First-principles data

transition-state theory on r²SCAN+rVV10 gives the reaction Si-N + H2O → Si-OH + H-N of one molecule with one Si-N bond in amorphous SiOCN with 11% H (modelled as Si40O40N18C10H14) (at one 1.68 Å bond picked for a low transition state, with the attacked Si bonded to 3 O and 1 N, and the leaving N to 1 H and 2 Si at angles of 118° and 125° to the bond) (remark: not checked against measurements; the glass is a bond-switching model; the attacked bond doesn't fully break; no tunnelling or back reaction) a lg A at 25 °C (prefactor A in s⁻¹, incl. ZPVE contribution) of 14.0, a log10(k/s⁻¹) at 400 °C, with the molecule already next to the bond of 7.2, a base-10 logarithm of the per-bond reaction rate in s⁻¹ under equilibrium with the gas phase (p = 1 bar, T = 400 °C) of 4.0, a lg A at 400 °C (prefactor A in s⁻¹, incl. ZPVE contribution) of 13.1, a log10(k/s⁻¹) at 900 °C, with the molecule already next to the bond of 9.4 and a base-10 logarithm of the per-bond reaction rate in s⁻¹ under equilibrium with the gas phase (p = 1 bar, T = 900 °C) of 4.5.

transition-state theory on r²SCAN+rVV10 gives the reaction Si-C + HF → Si-F + H-C of one molecule with one Si-C bond in a-SiOC (9 at.% C, H-free, Si₄₂C₁₀O₆₄ supercell) (at a representative 1.89 Å Si–C bond, with the attacked Si coordinated by 2 O and 2 C, and the leaving C by 4 Si at 84°, 103° and 112° to that bond) (remark: not checked against measurements; the glass is a bond-switching model; no tunnelling or back reaction) a lg A at 25 °C (prefactor A in s⁻¹, incl. ZPVE contribution) of 14.1, a log10(k/s⁻¹) at 400 °C, with the molecule already next to the bond of -2.2, a base-10 logarithm of the per-bond reaction rate in s⁻¹ under equilibrium with the gas phase (p = 1 bar, T = 400 °C) of -10.3, a lg A at 400 °C (prefactor A in s⁻¹, incl. ZPVE contribution) of 13.1, a log10(k/s⁻¹) at 900 °C, with the molecule already next to the bond of 4.0 and a base-10 logarithm of the per-bond reaction rate in s⁻¹ under equilibrium with the gas phase (p = 1 bar, T = 900 °C) of -3.6.